Calculated properties

- an extra Sb atom in amorphous Ta4N5, relaxed from the largest voids, mean over sites: r²SCAN (remark: a learned potential made the glass) Bader charge of Sb at the saddle point of the lowest-barrier hop -0.44 e, volume assigned to antimony by Bader partitioning at the transition state of the lowest-activation-energy hop 24.5 Å3, magnetic moment of Sb at the saddle point of the lowest-barrier hop 0 μB, nearest-neighbor distance of Sb at the saddle point of the lowest-barrier hop 2.51 Å
- amorphous SiBCN with 8% H and one added Sb atom, net charge +1, mean of per-cell minimum-energy sites: r²SCAN (remark: the glass is a bond-switching model; the guest binds to a flaw of the glass in some cells; charge or spin leaves the guest in some cells) q$_{Bader}$(Sb) 0.97 e, net magnetic moment (spin) 0.7 μB
- added Sb atom in a-Ni$_{60}$Nb$_{40}$, relaxed from the largest voids, site-averaged: r²SCAN (remark: a learned potential made the glass) Bader charge of Sb at the saddle point of the lowest-barrier hop -0.26 e, volume assigned to antimony by Bader partitioning at the transition state of the lowest-activation-energy hop 19.6 Å3, magnetic moment of Sb at the saddle point of the lowest-barrier hop 0 μB, nearest-neighbor distance of Sb at the saddle point of the lowest-barrier hop 2.42 Å
- tetragonal Mo$_2$N [I4$_1$/amd], Sb diffusing interstitially: r²SCAN Bader charge of Sb in the lowest-energy configuration -0.28 e, magnetic moment of Sb in the lowest-energy state 0 μB, ΔV$_{rel}$ (ground state) 27.8 Å3, nearest antimony-molybdenum separation in the lowest-energy state 2.44 Å, nearest antimony-nitrogen separation in the lowest-energy state 2.84 Å
- hexagonal WC [P$\bar{6}$m2], Sb diffusing interstitially: r²SCAN Bader charge of Sb in the lowest-energy configuration -0.14 e, magnetic moment of Sb in the lowest-energy state 0 μB, ΔV$_{rel}$ (ground state) 26.8 Å3, nearest antimony-tungsten separation in the lowest-energy state 2.44 Å, nearest antimony-carbon separation in the lowest-energy state 2.81 Å
- cubic ScAl [Pm$\bar{3}$m], Sc-site Sb ($\mathrm{Sb_{Sc}}$): r²SCAN Sb Bader charge -1.21 e, Sb magnetic moment 0 μB, defect relaxation volume 5.0 Å3, nearest Sb–Al separation 3.04 Å, nearest Sb–Sc separation 3.10 Å